Calculated properties

TaW₃S₄Se₄ (No. 6), Bi incorporated on the W sublattice (site 3 of 3), site fraction 1/6 | HSE06+D3(BJ) (remark: doubtful: it includes the strain energy of another functional's geometry) | substitutional energy: 5.74 eV